Computed values

r2SCAN run on rock-salt HfN (Fm-3m), Cu substituting for Hf, 1 in 27 (remark: doubtful) finished: ΔE_sub = 3.3 eV
HSE06 run on NbMnRuIr (F-43m) finished: magnetization M = 1.2 Bohr magnetons per atom
PBEsol run on Hf2Co6B (Fm-3m), (111) surface, 17.2 Å film finished: calculated bandgap = 0.0 eV
r²SCAN+rVV10 run on Co6NiCu3 (P3m1), Pd_Cu center (site 1 of 3), Pd doping level: 11.1% finished: electronic density of states near the Fermi level (within about 0.4 eV) = 0.717 states/eV per atom, spin polarization near E_F = -61.85 %, total spin moment m_s of the cell = 34.88 μ_B, maximum spin magnetic moment on a single atom = 1.953 μ_B
r2SCAN run on (001) Co4InS8 surface (F-43m), film 4.8 angstroms in thickness (remark: doubtful: it includes the strain energy of another functional's geometry) finished: surface energy σ = 0.4 J/m2
r²SCAN+rVV10 run on LaRh2B2N (I4/mmm) finished: electronic density of states near the Fermi level (within about 0.2 eV) = 0.161 states/eV per atom
PBEsol run on FeNi3S4 (P-43m), Vac_Fe⁰ center, 32-site supercell finished: electronic density of states near the Fermi level (within about 0.4 eV) = 0.753 states/eV per atom, spin polarization near E_F = 7.78 %, total spin moment m_s of the cell = 0.782 μ_B, maximum spin magnetic moment on a single atom = 0.366 μ_B
PBEsol run on (10-10) NbIrIn surface (P-62m), film 20.0 angstroms in thickness finished: E_vac − E_F = 4.5 eV
PET-OMAD-S+D3(BJ) (machine-learned potential) run on (010) LiAlSe2 surface (Pna2_1), film 8.3 angstroms in thickness finished: surface energy σ = 0.7 J/m2
HSEsol run on (11-20) Li4ZnN2 surface (R-3m), film 3.6 angstroms in thickness finished: calculated bandgap = 1.7 eV
r²SCAN+rVV10 run on Co5NiCu (R3m) finished: magnetization M = 1.4 Bohr magnetons per atom
PBEsol run on CuCrSnSe4 (Imma) finished: calculated bandgap = 0.0 eV; vs experiment: CuCrSnSe4 (cubic, Fd-3m): band gap 0.5 eV
r2SCAN run on CrCo2Ge (Fm-3m), (110) surface, 6.0 Å film (remark: doubtful: it includes the strain energy of another functional's geometry) finished: surface energy σ = 2.3 J/m2
LDA run on (110) TiRuFeGe surface (F-43m), film 6.2 angstroms in thickness (remark: doubtful) finished: E_vac − E_F = 4.8 eV
MACE-MPA-0+D3(BJ) (machine-learned potential) run on YLu3Zn4P4O4 (Pm) finished: formation enthalpy = -2.0 eV/atom
PBEsol run on Au4Ag4Sn (I4/mmm), (110) surface, 6.3 Å film finished: E_vac − E_F = 4.6 eV
HSE12s run on (101) LaAuO surface (P4/nmm), film 14.1 angstroms in thickness finished: calculated smallest direct gap = 0.858 eV
HSE06 run on Mg3Sc2SiO8 (Cm), Mg_Sc⁰ center (site 1 of 2), 28-atom cell, μ_i = μ_i(pure element) finished: formation enthalpy = 5.6 eV
HSE06 run on In4Al3AsSb6 (P1), As_In⁰ center (site 3 of 4), 28-atom cell, μ_i = μ_i(pure element) (remark: doubtful: it includes the strain energy of another functional's geometry) finished: formation enthalpy = 1.7 eV
HSE06 run on (101) Sr3Co2O4Cl2 surface (I4/mmm), film 11.4 angstroms in thickness (remark: doubtful: the run may have ended in a false, metastable or unconverged electronic or spin state) finished: magnetization M = 0.4 Bohr magnetons per atom
HISS run on (11-20) Ag5Al3 surface (R3m), film 4.4 angstroms in thickness finished: electronic density of states near the Fermi level (within about 0.2 eV) = 0.417 states/eV per atom
PBEsol run on NaAuPbSe2 (P-1) finished: calculated largest energy gap near the Fermi level = 0.573 eV, calculated E_LUMO − E_HOMO = 0.573 eV
PBEsol run on La2Fe2In (P4/mbm), Ag_In center, on 1 of 6 sublattice sites finished: ΔE_sub = 0.8 eV
LDA run on ZrTaN3 (Pnma), (100) surface, 5.7 Å film (remark: doubtful: it includes the strain energy of another functional's geometry) finished: surface energy σ = 1.6 J/m2